{"compound": "Y₃Ni₂Zn", "space_group": "P4/mmm", "system": "(101) surface plane, 9.7 Å thin film", "method": "HISS", "remark": "doubtful: it includes the strain energy of another functional's geometry", "surface energy [J/m2]": 1.5}
{"compound": "FrScSe₂", "space_group": "P6₃/mmc", "system": "(112̄0) surface plane, 8.0 Å thin film", "method": "vdW-DF2", "remark": "doubtful: it includes the strain energy of another functional's geometry", "surface energy [J/m2]": 0.3}
{"compound": "MgLaCuP₂", "space_group": "P3m1", "system": "(112̄0) surface plane, 8.2 Å thin film", "method": "mBEEF", "remark": "doubtful: it includes the strain energy of another functional's geometry", "surface energy [J/m2]": 0.9}
{"compound": "AuAl", "space_group": "Pnma", "system": "(010) surface, 8.8 Å film", "method": "LDA+SOC", "surface energy [J/m2]": 1.4}
{"compound": "TlSe-type In₀.₅Ga₀.₅Se", "system": "(100) surface plane, 4.0 Å thin film", "method": "PBEsol", "surface energy [J/m2]": 0.3}
{"compound": "Ni₈ZnSi₂", "space_group": "Immm", "system": "(001) surface plane, 5.3 Å thin film", "method": "LDA", "remark": "doubtful: it includes the strain energy of another functional's geometry", "surface energy [J/m2]": 2.7}
{"compound": "MgCd₃SSe₃", "space_group": "Cm", "system": "(010) surface plane, 10.6 Å thin film", "method": "HSE06", "surface energy [J/m2]": 0.3}
{"compound": "Ca₃VN₃", "space_group": "Cmcm", "system": "(001) surface plane, 12.5 Å thin film", "method": "MACE-MPA-0 (machine-learned potential)", "surface energy [J/m2]": 0.7}